Simulation summary

Ag3AsSe4 (P-43m), -2.4% biaxial strain in the (111) plane / HSE / volume 26.0 Å^3/atom
W3Cu2 (I4/mmm, No. 139) / r²SCAN / volume 14.3 Å^3/atom
CV2 (P-3m1, No. 164) / GGA-PBEsol (remark: without LO-TO splitting) / highest phonon wavenumber at q = 0 (without LO–TO splitting) 703 cm^-1
SrMg2N2 (P-3m1, No. 164) / GGA-PBEsol / volume 14.2 Å^3/atom
SbRh3 (Pm-3m, No. 221), biaxial ε∥ = -2.4%, (001) plane / HSE (remark: without LO-TO splitting) / highest phonon wavenumber at q = 0 (without LO–TO splitting) 266 cm^-1
WNbC (P-3m1, No. 164) / GGA-PBEsol (remark: without LO-TO splitting) / highest phonon wavenumber at q = 0 (without LO–TO splitting) 668 cm^-1
LaTeBr (P4/nmm, No. 129) / MS1 / volume 31.2 Å^3/atom
Ta2NiAl3 (P6_3/mmc, No. 194), external pressure of 20 GPa / GGA-PBEsol / theoretical bandgap 0.00 eV
CaClI (C2/m, No. 12), uniaxial ε_[001] = +3%, ε⊥ = 0 / rVV10 / frequency of the lowest Γ-point optical mode (negative values denote imaginary frequencies) 40.83 cm^-1
Mg5S3Se2 (Cm) / r²SCAN / frequency of the lowest Γ-point optical mode (negative values denote imaginary frequencies) 70.15 cm^-1 / mean high-frequency relative permittivity 3.969 / static refractive index n(0) averaged over directions 1.992
W2Ni (I4/mcm, No. 140) / DFT-LDA / theoretical bandgap 0.00 eV
ReMo2S4SeTe (Cm, No. 8) / vdW-DF / electronic DOS in a window of about ±0.4 eV centered on the Fermi energy 0.588 states/eV per atom
TiAgGa2 (P4/mmm, No. 123) / PBEsol+DMFT / long-time d-shell moment in the paramagnet (maximum over sites) 0.168 μB / maximum equal-time d-shell moment 1.665 μB / quasiparticle mass enhancement 1.178
TeAsCl (P3m1, No. 156) / PET-MAD-S 1.6+D3(BJ) (machine-learned potential) / arithmetic mean of the Voigt and Reuss shear moduli 17.76 GPa / polycrystalline Young's modulus (Hill) 43.94 GPa / elastic constant C11 69.70 GPa / elastic constant C12 17.47 GPa / elastic constant C13 14.79 GPa / elastic constant C33 33.21 GPa
Pt2Te (P6_3/mmc, No. 194) / r2SCAN+SOC / electronic DOS in a window of about ±0.2 eV centered on the Fermi energy 0.476 states/eV per atom
Ti2ZrAl6 (P6/mmm, No. 191) / GGA-PBEsol / elastic constant C33 187.6 GPa / elastic constant C44 79.59 GPa / polycrystalline Poisson's ratio ν (Hill average) 0.271 / longitudinal sound velocity vl (polycrystalline) 7.064 km/s / polycrystalline shear wave velocity 3.962 km/s / elastic-constant Debye temperature TD 515.9 K